Relaxed structures from a DFT study of the ligand transfer F* + BBr3 → Br* + BFBr2, which hands Br to a top Al atom (originally bonded to 2 O and 2 F) on amorphous Al2O3 with 7.2 F per nm²

They can include metastable forms and reference structures, such as a clean host or a free molecule. Learned potentials proposed many of the starting structures, and made any amorphous part.

A slab (Al36BBr3F8H6O53), relaxed in r2SCAN+rVV10 with the first 52 atoms held:
107
Lattice="10.3634 0 0 -0.0736 10.699 0 0 0 27.5" pbc="T T F"
H 0.559 4.656 6
H 9.607 0.713 6.199
H 5.632 10.403 6.731
O 0.467 5.129 6.829
O 9.748 10.666 6.761
H 9.216 6.821 7.071
O 5.081 10.394 7.52
H 5.85 3.325 7.611
H 1.074 0.032 7.696
O 8.667 6.339 7.703
O 9.895 2.857 7.856
O 7.309 9.059 7.923
O 7.394 1.112 8.008
O 5.21 2.731 8.013
O 2.407 3.369 8.13
Al 9.449 4.684 8.081
Al 1.776 5.05 8.104
O 2.843 6.349 8.106
Al 8.641 10.293 8.097
O 1.708 0.529 8.281
Al 1.059 2.227 8.485
Al 5.694 1.061 8.626
O 7.882 4.029 8.639
O 9.609 8.793 8.656
Al 8.473 2.212 8.85
Al 5.698 9.097 8.78
Al 8.071 7.672 8.858
O 3.776 9.044 9.201
Al 3.864 3.176 9.336
O 0.419 4.942 9.326
O 9.387 0.712 9.424
Al 3.141 7.388 9.432
O 4.031 1.361 9.509
O 6.329 7.542 9.528
Al 2.936 10.63 9.5
O 5.972 10.427 9.972
Al 6.879 4.149 10.114
O 0.801 2.328 10.245
O 5.134 4.168 10.174
Al 10.305 8.272 10.16
O 1.593 7.613 10.329
O 9.011 7.104 10.36
O 7.605 2.534 10.503
O 2.728 4.054 10.619
Al 0.226 0.58 10.739
O 4.096 6.629 10.674
Al 0.954 4.024 10.781
O 1.936 10.629 10.955
O 7.274 5.504 11.122
Al 5.875 6.843 11.183
O 9.971 9.604 11.252
Al 4.009 4.947 11.604
Al 5.936 10.04 11.62
Al 8.883 5.907 11.684
O 10.011 4.507 11.886
Al 1.949 7.312 12.031
Al 8.157 1.862 12.065
O 6.395 8.421 12.217
O 9.835 1.248 12.283
O 2.344 5.712 12.402
O 7.008 0.548 12.472
O 5.276 5.879 12.571
O 4.487 10.551 12.597
O 0.282 7.49 12.674
Al 2.617 10.415 12.701
Al 10.05 9.182 12.92
O 2.82 8.528 12.972
O 7.927 3.129 13.223
O 3.744 3.994 13.274
O 2.491 1.391 13.544
O 8.646 5.897 13.499
O 0.96 10.188 13.507
Al 9.605 4.211 13.738
Al 5.743 0.536 13.751
Al 0.622 1.213 13.813
Al 7.057 8.504 13.962
O 8.814 8.569 13.97
Al 2.357 5.036 14.063
Al 3.607 2.568 14.289
O 0.113 2.808 14.349
Al 5.152 5.887 14.283
Al 10.051 6.91 14.341
O 5.372 2.097 14.369
O 0.617 5.368 14.39
Al 6.959 3.084 14.741
Al 2.821 8.011 14.684
O 3.482 6.364 14.788
O 6.477 7.066 14.779
O 6.437 10.009 14.763
O 6.175 4.658 15.026
Al 7.683 5.69 15.101
F 1.118 7.834 15.148
F 2.575 3.668 15.293
F 10.131 0.745 15.357
O 8.562 4.106 15.386
F 3.569 9.241 15.49
O 7.722 1.716 15.686
Al 9.434 2.452 15.827
F 8.993 6.692 15.82
F 3.536 1.451 16.053
Al 7.256 0.095 16.217
F 8.312 9.772 16.831
B 3.835 1.667 17.409
F 9.976 2.602 17.372
Br 4.721 3.384 17.726
Br 5.517 0.108 17.811
Br 2.426 1.109 18.585

A slab (Al36BBr3F8H6O53), relaxed in r2SCAN+rVV10 with the first 52 atoms held:
107
Lattice="10.3634 0 0 -0.0736 10.699 0 0 0 27.5" pbc="T T F"
H 0.559 4.656 6
H 9.607 0.713 6.199
H 5.632 10.403 6.731
O 0.467 5.129 6.829
O 9.748 10.666 6.761
H 9.216 6.821 7.071
O 5.081 10.394 7.52
H 5.85 3.325 7.611
H 1.074 0.032 7.696
O 8.667 6.339 7.703
O 9.895 2.857 7.856
O 7.309 9.059 7.923
O 7.394 1.112 8.008
O 5.21 2.731 8.013
O 2.407 3.369 8.13
Al 9.449 4.684 8.081
Al 1.776 5.05 8.104
O 2.843 6.349 8.106
Al 8.641 10.293 8.097
O 1.708 0.529 8.281
Al 1.059 2.227 8.485
Al 5.694 1.061 8.626
O 7.882 4.029 8.639
O 9.609 8.793 8.656
Al 8.473 2.212 8.85
Al 5.698 9.097 8.78
Al 8.071 7.672 8.858
O 3.776 9.044 9.201
Al 3.864 3.176 9.336
O 0.419 4.942 9.326
O 9.387 0.712 9.424
Al 3.141 7.388 9.432
O 4.031 1.361 9.509
O 6.329 7.542 9.528
Al 2.936 10.63 9.5
O 5.972 10.427 9.972
Al 6.879 4.149 10.114
O 0.801 2.328 10.245
O 5.134 4.168 10.174
Al 10.305 8.272 10.16
O 1.593 7.613 10.329
O 9.011 7.104 10.36
O 7.605 2.534 10.503
O 2.728 4.054 10.619
Al 0.226 0.58 10.739
O 4.096 6.629 10.674
Al 0.954 4.024 10.781
O 1.936 10.629 10.955
O 7.274 5.504 11.122
Al 5.875 6.843 11.183
O 9.971 9.604 11.252
Al 4.009 4.947 11.604
Al 5.908 10.126 11.648
Al 8.886 5.895 11.692
O 10.037 4.499 11.907
Al 1.992 7.337 12.036
Al 8.096 1.86 12.081
O 9.795 1.276 12.247
O 6.332 8.456 12.191
O 2.372 5.74 12.42
O 6.954 0.589 12.543
O 5.287 5.867 12.575
O 4.435 10.582 12.574
O 0.323 7.497 12.706
Al 2.59 10.451 12.689
Al 10.048 9.178 12.932
O 2.832 8.541 13.034
O 8.037 3.184 13.237
O 3.721 3.94 13.179
O 2.315 1.519 13.266
O 8.707 5.896 13.521
O 0.949 10.205 13.55
Al 0.551 1.231 13.686
Al 9.625 4.158 13.752
Al 5.524 0.526 13.937
Al 7.025 8.542 13.884
O 8.76 8.617 13.917
Al 2.44 4.946 14.031
O 5.483 2.271 14.111
Al 3.634 2.435 14.095
Al 5.21 5.902 14.286
Al 10.168 6.805 14.318
O 0.691 5.232 14.387
O 0.003 2.653 14.542
Al 6.931 3.13 14.638
O 6.499 7.11 14.738
Al 2.891 7.918 14.71
O 3.524 6.258 14.793
O 6.532 10.059 14.766
F 9.505 0.281 15.018
F 3.986 0.738 14.954
O 6.24 4.702 15.062
Al 7.721 5.799 15.173
F 1.183 7.732 15.164
F 2.715 3.468 15.261
O 8.652 4.269 15.467
Al 7.918 0.119 15.728
O 7.703 1.884 15.733
F 3.731 8.913 15.706
F 9.116 6.799 15.787
Al 9.309 2.72 15.987
F 7.99 10.024 17.159
F 10.026 2.343 17.414
Br 6.875 6.38 17.962
Br 4.24 4.397 18.066
B 6.09 4.655 18.326
Br 7.208 3.26 18.932

A slab (Al36BBr3F8H6O53), relaxed in r2SCAN+rVV10 with the first 52 atoms held:
107
Lattice="10.3634 0 0 -0.0736 10.699 0 0 0 27.5" pbc="T T F"
H 0.559 4.656 6
H 9.607 0.713 6.199
H 5.632 10.403 6.731
O 0.467 5.129 6.829
O 9.748 10.666 6.761
H 9.216 6.821 7.071
O 5.081 10.394 7.52
H 5.85 3.325 7.611
H 1.074 0.032 7.696
O 8.667 6.339 7.703
O 9.895 2.857 7.856
O 7.309 9.059 7.923
O 7.394 1.112 8.008
O 5.21 2.731 8.013
O 2.407 3.369 8.13
Al 9.449 4.684 8.081
Al 1.776 5.05 8.104
O 2.843 6.349 8.106
Al 8.641 10.293 8.097
O 1.708 0.529 8.281
Al 1.059 2.227 8.485
Al 5.694 1.061 8.626
O 7.882 4.029 8.639
O 9.609 8.793 8.656
Al 8.473 2.212 8.85
Al 5.698 9.097 8.78
Al 8.071 7.672 8.858
O 3.776 9.044 9.201
Al 3.864 3.176 9.336
O 0.419 4.942 9.326
O 9.387 0.712 9.424
Al 3.141 7.388 9.432
O 4.031 1.361 9.509
O 6.329 7.542 9.528
Al 2.936 10.63 9.5
O 5.972 10.427 9.972
Al 6.879 4.149 10.114
O 0.801 2.328 10.245
O 5.134 4.168 10.174
Al 10.305 8.272 10.16
O 1.593 7.613 10.329
O 9.011 7.104 10.36
O 7.605 2.534 10.503
O 2.728 4.054 10.619
Al 0.226 0.58 10.739
O 4.096 6.629 10.674
Al 0.954 4.024 10.781
O 1.936 10.629 10.955
O 7.274 5.504 11.122
Al 5.875 6.843 11.183
O 9.971 9.604 11.252
Al 4.009 4.947 11.604
Al 5.907 10.124 11.648
Al 8.885 5.895 11.694
O 10.037 4.499 11.907
Al 1.995 7.338 12.036
Al 8.095 1.86 12.081
O 9.796 1.276 12.247
O 6.327 8.454 12.195
O 2.378 5.743 12.424
O 6.954 0.587 12.543
O 5.288 5.866 12.573
O 4.435 10.584 12.572
O 0.326 7.499 12.705
Al 2.59 10.453 12.69
Al 10.047 9.179 12.932
O 2.837 8.54 13.037
O 8.036 3.179 13.241
O 3.721 3.936 13.175
O 2.314 1.519 13.269
O 8.709 5.895 13.524
O 0.95 10.203 13.55
Al 0.549 1.229 13.688
Al 9.624 4.156 13.754
Al 5.524 0.525 13.936
Al 7.022 8.542 13.888
O 8.753 8.627 13.91
Al 2.446 4.942 14.032
O 5.483 2.269 14.116
Al 3.635 2.434 14.095
Al 5.216 5.901 14.282
Al 10.177 6.796 14.31
O 0.697 5.225 14.387
O 0.006 2.653 14.545
Al 6.93 3.131 14.644
O 6.498 7.111 14.749
Al 2.896 7.914 14.71
O 3.532 6.254 14.797
O 6.529 10.06 14.771
F 9.503 0.291 15.003
F 3.985 0.731 14.951
O 6.239 4.702 15.062
Al 7.722 5.797 15.196
F 1.19 7.725 15.163
F 2.734 3.471 15.268
O 8.659 4.269 15.463
Al 7.921 0.122 15.723
O 7.702 1.888 15.746
F 3.728 8.902 15.72
F 9.129 6.815 15.775
Al 9.311 2.72 15.989
F 8.023 10.011 17.143
F 10.01 2.334 17.423
Br 6.97 6.177 17.922
Br 10.112 5.468 18.627
B 8.633 6.62 18.828
Br 8.669 8.144 19.918

A slab (Al36BrF7H6O53), relaxed in r2SCAN+rVV10 with the first 52 atoms held:
103
Lattice="10.3634 0 0 -0.0736 10.699 0 0 0 27.5" pbc="T T F"
H 0.559 4.656 6
H 9.607 0.713 6.199
H 5.632 10.403 6.731
O 0.467 5.129 6.829
O 9.748 10.666 6.761
H 9.216 6.821 7.071
O 5.081 10.394 7.52
H 5.85 3.325 7.611
H 1.074 0.032 7.696
O 8.667 6.339 7.703
O 9.895 2.857 7.856
O 7.309 9.059 7.923
O 7.394 1.112 8.008
O 5.21 2.731 8.013
O 2.407 3.369 8.13
Al 9.449 4.684 8.081
Al 1.776 5.05 8.104
O 2.843 6.349 8.106
Al 8.641 10.293 8.097
O 1.708 0.529 8.281
Al 1.059 2.227 8.485
Al 5.694 1.061 8.626
O 7.882 4.029 8.639
O 9.609 8.793 8.656
Al 8.473 2.212 8.85
Al 5.698 9.097 8.78
Al 8.071 7.672 8.858
O 3.776 9.044 9.201
Al 3.864 3.176 9.336
O 0.419 4.942 9.326
O 9.387 0.712 9.424
Al 3.141 7.388 9.432
O 4.031 1.361 9.509
O 6.329 7.542 9.528
Al 2.936 10.63 9.5
O 5.972 10.427 9.972
Al 6.879 4.149 10.114
O 0.801 2.328 10.245
O 5.134 4.168 10.174
Al 10.305 8.272 10.16
O 1.593 7.613 10.329
O 9.011 7.104 10.36
O 7.605 2.534 10.503
O 2.728 4.054 10.619
Al 0.226 0.58 10.739
O 4.096 6.629 10.674
Al 0.954 4.024 10.781
O 1.936 10.629 10.955
O 7.274 5.504 11.122
Al 5.875 6.843 11.183
O 9.971 9.604 11.252
Al 4.009 4.947 11.604
Al 5.907 10.123 11.649
Al 8.89 5.891 11.679
O 10.034 4.493 11.903
Al 1.99 7.335 12.037
Al 8.093 1.86 12.082
O 9.794 1.28 12.245
O 6.337 8.456 12.199
O 2.368 5.737 12.418
O 6.951 0.589 12.541
O 5.287 5.871 12.578
O 4.434 10.58 12.574
O 0.322 7.495 12.701
Al 2.588 10.453 12.691
Al 10.048 9.175 12.932
O 2.825 8.541 13.038
O 8.03 3.182 13.238
O 3.72 3.945 13.182
O 2.311 1.521 13.267
O 8.699 5.895 13.498
O 0.944 10.207 13.553
Al 0.545 1.232 13.686
Al 9.625 4.15 13.746
Al 5.525 0.53 13.935
Al 7.029 8.545 13.897
O 8.77 8.58 13.92
Al 2.428 4.947 14.033
O 5.482 2.275 14.117
Al 3.63 2.439 14.098
Al 5.19 5.907 14.29
Al 10.145 6.82 14.319
O 0.674 5.24 14.381
O -0.001 2.651 14.548
Al 6.929 3.135 14.651
O 6.489 7.111 14.75
Al 2.871 7.924 14.716
O 3.507 6.263 14.796
O 6.539 10.068 14.768
F 3.984 0.737 14.947
F 9.462 0.277 14.979
O 6.23 4.712 15.067
Al 7.716 5.789 15.089
F 1.161 7.738 15.168
F 2.711 3.475 15.259
O 8.634 4.268 15.443
F 3.718 8.916 15.707
Al 7.904 0.13 15.764
O 7.699 1.897 15.755
F 9.068 6.767 15.789
Al 9.306 2.736 15.995
F 10.007 2.418 17.438
Br 8.055 9.753 17.711

A slab (Al36BBr3F8H6O53), relaxed in r2SCAN+rVV10 with the first 52 atoms held:
107
Lattice="10.3634 0 0 -0.0736 10.699 0 0 0 27.5" pbc="T T F"
H 0.559 4.656 6
H 9.607 0.713 6.199
H 5.632 10.403 6.731
O 0.467 5.129 6.829
O 9.748 10.666 6.761
H 9.216 6.821 7.071
O 5.081 10.394 7.52
H 5.85 3.325 7.611
H 1.074 0.032 7.696
O 8.667 6.339 7.703
O 9.895 2.857 7.856
O 7.309 9.059 7.923
O 7.394 1.112 8.008
O 5.21 2.731 8.013
O 2.407 3.369 8.13
Al 9.449 4.684 8.081
Al 1.776 5.05 8.104
O 2.843 6.349 8.106
Al 8.641 10.293 8.097
O 1.708 0.529 8.281
Al 1.059 2.227 8.485
Al 5.694 1.061 8.626
O 7.882 4.029 8.639
O 9.609 8.793 8.656
Al 8.473 2.212 8.85
Al 5.698 9.097 8.78
Al 8.071 7.672 8.858
O 3.776 9.044 9.201
Al 3.864 3.176 9.336
O 0.419 4.942 9.326
O 9.387 0.712 9.424
Al 3.141 7.388 9.432
O 4.031 1.361 9.509
O 6.329 7.542 9.528
Al 2.936 10.63 9.5
O 5.972 10.427 9.972
Al 6.879 4.149 10.114
O 0.801 2.328 10.245
O 5.134 4.168 10.174
Al 10.305 8.272 10.16
O 1.593 7.613 10.329
O 9.011 7.104 10.36
O 7.605 2.534 10.503
O 2.728 4.054 10.619
Al 0.226 0.58 10.739
O 4.096 6.629 10.674
Al 0.954 4.024 10.781
O 1.936 10.629 10.955
O 7.274 5.504 11.122
Al 5.875 6.843 11.183
O 9.971 9.604 11.252
Al 4.009 4.947 11.604
Al 5.909 10.121 11.648
Al 8.885 5.896 11.693
O 10.036 4.499 11.906
Al 1.992 7.337 12.036
Al 8.095 1.858 12.08
O 9.797 1.279 12.245
O 6.331 8.453 12.199
O 2.375 5.742 12.423
O 6.956 0.584 12.543
O 5.287 5.869 12.574
O 4.437 10.58 12.574
O 0.324 7.498 12.704
Al 2.591 10.451 12.689
Al 10.047 9.179 12.932
O 2.831 8.541 13.036
O 8.036 3.177 13.237
O 3.721 3.94 13.178
O 2.319 1.521 13.264
O 8.703 5.895 13.521
O 0.948 10.208 13.551
Al 0.556 1.236 13.679
Al 9.621 4.156 13.751
Al 5.526 0.525 13.936
Al 7.025 8.539 13.895
O 8.758 8.611 13.91
Al 2.441 4.945 14.032
O 5.486 2.269 14.112
Al 3.637 2.436 14.095
Al 5.211 5.904 14.284
Al 10.164 6.802 14.311
O 0.691 5.23 14.386
O 0.006 2.649 14.546
Al 6.933 3.133 14.641
Al 2.885 7.917 14.711
O 3.525 6.257 14.798
O 6.494 7.111 14.759
O 6.535 10.063 14.776
F 9.483 0.28 15.002
F 3.987 0.735 14.95
O 6.233 4.701 15.058
Al 7.717 5.794 15.193
F 1.178 7.73 15.166
F 2.729 3.47 15.266
O 8.654 4.264 15.451
Al 7.913 0.125 15.748
O 7.702 1.892 15.749
F 3.72 8.911 15.712
F 9.114 6.806 15.778
Al 9.312 2.725 15.989
F 10.011 2.384 17.433
Br 8.089 9.769 17.718
Br 6.974 5.928 17.949
Br 10.244 5.638 18.587
B 8.561 6.391 18.969
F 8.38 7.186 19.982

A slab (Al36BBr3F8H6O53), relaxed in r2SCAN+rVV10 with the first 52 atoms held:
107
Lattice="10.3634 0 0 -0.0736 10.699 0 0 0 27.5" pbc="T T F"
H 0.559 4.656 6
H 9.607 0.713 6.199
H 5.632 10.403 6.731
O 0.467 5.129 6.829
O 9.748 10.666 6.761
H 9.216 6.821 7.071
O 5.081 10.394 7.52
H 5.85 3.325 7.611
H 1.074 0.032 7.696
O 8.667 6.339 7.703
O 9.895 2.857 7.856
O 7.309 9.059 7.923
O 7.394 1.112 8.008
O 5.21 2.731 8.013
O 2.407 3.369 8.13
Al 9.449 4.684 8.081
Al 1.776 5.05 8.104
O 2.843 6.349 8.106
Al 8.641 10.293 8.097
O 1.708 0.529 8.281
Al 1.059 2.227 8.485
Al 5.694 1.061 8.626
O 7.882 4.029 8.639
O 9.609 8.793 8.656
Al 8.473 2.212 8.85
Al 5.698 9.097 8.78
Al 8.071 7.672 8.858
O 3.776 9.044 9.201
Al 3.864 3.176 9.336
O 0.419 4.942 9.326
O 9.387 0.712 9.424
Al 3.141 7.388 9.432
O 4.031 1.361 9.509
O 6.329 7.542 9.528
Al 2.936 10.63 9.5
O 5.972 10.427 9.972
Al 6.879 4.149 10.114
O 0.801 2.328 10.245
O 5.134 4.168 10.174
Al 10.305 8.272 10.16
O 1.593 7.613 10.329
O 9.011 7.104 10.36
O 7.605 2.534 10.503
O 2.728 4.054 10.619
Al 0.226 0.58 10.739
O 4.096 6.629 10.674
Al 0.954 4.024 10.781
O 1.936 10.629 10.955
O 7.274 5.504 11.122
Al 5.875 6.843 11.183
O 9.971 9.604 11.252
Al 4.009 4.947 11.604
Al 5.909 10.123 11.648
Al 8.885 5.894 11.694
O 10.037 4.498 11.907
Al 1.993 7.338 12.036
Al 8.097 1.859 12.08
O 9.798 1.278 12.249
O 6.331 8.453 12.194
O 2.376 5.743 12.423
O 6.958 0.585 12.542
O 5.287 5.87 12.574
O 4.437 10.581 12.575
O 0.324 7.496 12.706
Al 2.592 10.45 12.689
Al 10.049 9.177 12.932
O 2.833 8.541 13.035
O 8.039 3.183 13.234
O 3.717 3.937 13.173
O 2.319 1.518 13.268
O 8.707 5.895 13.522
O 0.949 10.206 13.55
Al 0.557 1.232 13.684
Al 9.622 4.154 13.753
Al 5.529 0.527 13.935
Al 7.026 8.539 13.887
O 8.758 8.618 13.913
Al 2.444 4.943 14.032
O 5.485 2.272 14.102
Al 3.639 2.436 14.094
Al 5.213 5.909 14.285
Al 10.171 6.796 14.314
O 0.693 5.222 14.385
O 0.005 2.644 14.554
Al 6.93 3.134 14.635
Al 2.89 7.916 14.709
O 3.528 6.257 14.796
O 6.498 7.115 14.756
O 6.534 10.058 14.768
F 9.508 0.268 15.038
F 3.994 0.738 14.954
O 6.236 4.704 15.049
Al 7.717 5.795 15.187
F 1.185 7.726 15.162
F 2.737 3.47 15.268
O 8.647 4.263 15.458
Al 7.915 0.114 15.738
O 7.706 1.875 15.714
F 3.725 8.91 15.711
F 9.127 6.793 15.784
Al 9.3 2.718 15.988
F 9.939 2.446 17.474
Br 8.038 9.777 17.724
F 6.512 3.467 17.79
Br 7.073 6.198 17.99
B 6.659 4.438 18.651
Br 6.467 4.129 20.5
